Calculated properties

| compound | space group | functional | transparency bandwidth above the lowest plasmon energy [eV] | energy width of the hyperbolic regime [eV] | CIE 1976 a,b chroma | L* | red–green coordinate a* | b* |
|---|---|---|---|---|---|---|---|---|
| KTcO3 | Pm-3m | DFT (r2SCAN) | 0.31 | 0.00 | 55 | 60 | 46 | 30 |
| cubic Li-Mg-Ag-In compound LiMgAgIn | No. 216 | DFT (r2SCAN) | 0.00 | 0.00 | 18 | 77 | -9 | -16 |
| orthorhombic rubidium gold carbide RbAuC$_4$ | No. 51 | r²SCAN+rVV10 | 0.00 | 0.91 | 4 | 57 | 2 | -3 |
| orthorhombic mercury oxide Hg$_4$O | No. 51 | r²SCAN+rVV10 | 0.02 | 0.25 | 3 | 77 | -2 | -1 |